Computed values

tetragonal (P42/nmc) ZrO2 with Sc on 12.5% of the cation sites and compensating vacancies on 3.12% of the O sites, clamped to the polar phase's (001) plane at 0% biaxial strain, in its own lowest orientation, one quasi-random Zr28Sc4O62 cell; r2SCAN+rVV10 (remark: this method missed its lab check); tr(ε^S)/3 (static, relative) 38.5; clamped out-of-plane static dielectric constant with the c axis lying in the film plane 46.9; smallest principal component of the clamped static dielectric tensor 20.5; intermediate principal value of the clamped static dielectric tensor 40.9; maximum principal static dielectric constant, strain-clamped 54.0
N2O* → NO* + N* on Mo(110) precovered with 10.7 O/nm², A = 1.12 nm²; r2SCAN+rVV10//rev-vdW-DF2 (remark: the same calculation in rev-vdW-DF2 missed its lab check on clean surfaces' barriers; the layer has a lower arrangement that the search missed; the barrier may be far too high, as the path may not begin at the reactant's lowest pose; the layer rearranges into a higher form than its reference, and a lower one may exist; the barrier may be far too high, as the top wasn't joined to the reactant; no saddle, as the path falls straight to the products); top of the proposed energy profile, with the gas-phase reactant as the zero of energy -1.11 eV
adsorption structure of RuO4 on bare, non-hydroxylated β-Si3N4(0001), associative (non-dissociative) adsorption at 0.67 nm⁻²; ωB97M-V//r2SCAN+rVV10 (remark: not checked against measurements; not fully relaxed; the surface is metastable, as it has a lower form); adsorption energy (negative if bound) -7.17 eV
the reaction Ti(N(CH3)2)3(Cp)* → Ti(N(CH3)2)3* + (Cp)* on Si/Ti-terminated C54-TiSi2(131) (axes a < b < c); optB88-vdW//rev-vdW-DF2 (remark: this method puts whole depositions too far uphill; an adsorbate's ring lies on the surface, and has nearly left its metal); reaction energy relative to isolated adsorbed species, without coadsorbate interactions -2.69 eV
amorphous In-Ga-Zn oxide (In:Ga:Zn = 1:3:2), Ga atom (neighbours O at 1.81, 1.85, 1.87 and 1.88 Å; nearest metal Ga at 2.79 Å; 3.96 Å from the defect) at an O vacancy (charge +2; the missing O was bonded to 1 In and 2 Ga; nearest metals In at 2.2 Å, Ga at 2.4 Å, Ga at 2.8 Å, Ga at 2.9 Å and Zn at 3.0 Å); r2SCAN ΔSCF (remark: not checked against measurements; a learned potential made the glass; without the cell's charged background, about 0.2 eV higher per unit of positive charge); core-electron binding energy shift ΔCEBE of Ga 2p from the Ga mean in the defect-free film 0.69 eV
polar orthorhombic (Pca21) Hf0.5Zr0.5O2 with Ba on 3.12% of the cation sites and compensating vacancies on 1.56% of the O sites, uniform cation-plane-crossing switching path through Pbcm (oxygen crosses), (001) film, ε_biax = 0%, one quasirandom Zr16Hf15BaO63 cell; DFT-LDA (remark: the same calculation in r2SCAN+rVV10 missed its lab check; real films switch at far lower fields); intrinsic E_c from the steepest slope of the path (forward) 18.5 MV/cm; E_c,int from the path's maximum slope, backward direction 17.5 MV/cm
H-covered Si(001)-2×1, band of the twist of SiH2 bonded to two Si (one mode per cell) at the reacting site before the step H* + H* → H2(g) (with one atom from each of two neighbouring top atoms that aren't dimerised (SiH-H and GeH-H); each site atom also has an outer H), 2.4 nm² cell; r2SCAN+rVV10 (remark: not checked against measurements); IR intensity per cell with the field normal to the surface 0.0 km/mol
bcc tungsten, Pt–vacancy pair moving on the W sublattice, path: the lowest for long-range travel; GGA-PBEsol (remark: this method missed its lab check); activation volume for migration (positive when the barrier increases with pressure) 1.0 Å^3; minimum ∂E_m/∂ε_biax over orientations, (110) plane, tensile strain positive -78 meV/%; biaxial strain sensitivity of the activation energy for migration, (110) plane, tension positive, signed maximum over orientations 49 meV/%; smallest signed change in migration barrier per unit tensile strain over all orientations, uniaxial stress along [100] -15 meV/%; maximum strain derivative of the migration barrier over orientations, uniaxial stress along [100] (tensile strain positive) 4 meV/%